Simulation summary

r²SCAN+rVV10 run on SiO2 on a Si(001) substrate, Si dangling bond (backed by three Si, a centre of the Pb family) near the interface, 0.9 Å into the Si from interface 1, total charge 0, reaction: Si• + H2 → Si-H + H (remark: one path at one site in one model; the released atom ends up bonded, not free; the same calculation in HSE06 missed its lab check) finished: energy of the initial state relative to the neutral dangling bond alone and H2 in the gas = 0.04 eV, energy of the transition state relative to the neutral dangling bond alone and H2 in the gas = 0.53 eV